## GaP (gallium monophosphide), carbon at an interstitial site (Cᵢ)
hybrid DFT (HSE06) results
C–P nearest-neighbour bond length for charge +1: 1.75 Å
C–P nearest-neighbour bond length for charge 0: 1.75 Å
C–P nearest-neighbour bond length for charge -1: 1.74 Å
C–P nearest-neighbour bond length for charge -2: 1.79 Å

## InP (indium monophosphide), carbon dopant on an indium site (C_In)
r2SCAN+rVV10 results
C–P nearest-neighbour bond length for charge +1: 1.99 Å
displacement of C from the lattice site in charge state +1: 0.04 Å
C–P nearest-neighbour bond length for charge 0: 1.84 Å
displacement of C from the lattice site in charge state 0: 0.64 Å
C–P nearest-neighbour bond length for charge -1: 1.82 Å
displacement of C from the lattice site in charge state -1: 0.93 Å